First-principles data

Task: estimate the DFT-PBEsol result for In4PAs2Sb (P3m1, no. 156).
Answer: lowest ω_opt(Γ) (< 0 if imaginary) 26.01 cm^-1

Task: estimate the DFT-PBE result for CdZnAl4O8 (F-43m) (+4.5% uniaxial strain along [110]).
Answer: conduction-band effective mass 0.31 m_e

Task: estimate the DFT (r2SCAN) result for Ta2NbCN2 (Pm).
Answer: smallest first-neighbour distance of nitrogen 2.033 Å and longest N bond length in the first coordination shell 2.201 Å

Experiment gives HfTiO4 (orthorhombic, Pbcn) an optical gap of 3.42 eV (nanostructure, nanocrystalline sputtered film, allowed indirect transition, optical transmission).
Q: What does DFT-PBE give for HfTiO4 (C2/m) (+2.4% biaxial strain in the (001) plane)?
A: The calculated bandgap is 2.84 eV.

Experimentally, unstrained TiO2 (anatase, I41/amd) has an electron mass of 1 m_e (smallest effective mass, slightly oxygen-deficient).
Task: estimate the PBE+U result for titanium dioxide (Fd-3m, no. 227) (ε_biax = +2.4% in the (001) plane, all other strains zero).
Answer: conduction-band effective mass 1.18 m_e

Task: estimate the PET-OMat-S (machine-learned potential) result for Ni2PCl (P3m1, no. 156).
Answer: bulk modulus B_0 67 GPa

Task: estimate the PET-OMat-S (machine-learned potential) result for Ca2OF2 (Cmmm) (at 4.5 GPa).
Answer: average volume per atom 14.0 A^3/atom

Task: estimate the DFT-PBE result for YSc2InN4 (P2/m) (remark: doubtful: it includes the strain energy of another functional's geometry).
Answer: E_form -1.26 eV/atom